| crystal | space group | theory | result |
|---|---|---|---|
| CoNiP2 | Pmc21 | r2SCAN meta-GGA | per-atom electron population of the occupied Co(3d) states 8.0; normalized first moment of the occupied Co 3d projected density of states about E_F -2.59 eV; per-atom electron population of the occupied Ni(3d) states 8.8; normalized first moment of the occupied Ni 3d projected density of states about E_F -3.09 eV; per-atom electron population of the occupied P(3p) states 3.6; normalized first moment of the occupied P 3p projected density of states about E_F -5.22 eV |
| LaNiIn4 | Pmma | r2SCAN meta-GGA | absorption cross section per particle volume (C_abs/V) for a small sphere immersed in water, 400 to 700 nm 12 μm²/μm³; absorption cross section per particle volume (C_abs/V) for a small sphere immersed in water, 700 to 1350 nm 3.5 μm²/μm³ |